Simulation summary

crystal; symmetry; system; method; remark; result
tetragonal La5Ag4Cd; P4/mmm; -1% biaxial strain in the (001) plane; vdW-DF-cx; -; density of states within about 0.2 eV of the Fermi energy 1.140 states/eV per atom
hexagonal CaAgSb; P-6m2; -; SCAN; -; density of states within about 0.2 eV of the Fermi energy 0.155 states/eV per atom
cubic TiCuPtAl; F-43m; -; r2SCAN meta-GGA; -; "density of states within about 0.2 eV of the Fermi energy 0.372 states/eV per atom; average electron speed at the Fermi level 2.727 10⁵ m/s"
YRh2B2C; I4/mmm; -; HSE06 hybrid DFT; -; density of states within about 0.2 eV of the Fermi energy 0.217 states/eV per atom
tetragonal Lu3PdNi2; P4/mmm; -; r2SCAN+rVV10; -; density of states within about 0.2 eV of the Fermi energy 0.564 states/eV per atom
tetragonal Zr5TaGe4; P4/m; +2% biaxial strain in the (001) plane; r2SCAN meta-GGA; doubtful: the k-mesh, or the interpolation on it, may be too coarse; density of states within about 0.2 eV of the Fermi energy 0.631 states/eV per atom
1T-PdSe2; P-3m1; +2% uniaxial strain along [1-100]; HSEsol; -; "density of states within about 0.2 eV of the Fermi energy 0.286 states/eV per atom; average electron speed at the Fermi level 5.758 10⁵ m/s; ΔE vs. the undeformed cell 2.678 meV atom⁻¹; longitudinal stress in uniaxial tension (+) or compression (−) 2.283 GPa"
monoclinic ZnSnS; P2_1/m; on the lattice of HgSnS; optB86b-vdW; -; density of states within about 0.2 eV of the Fermi energy 0.239 states/eV per atom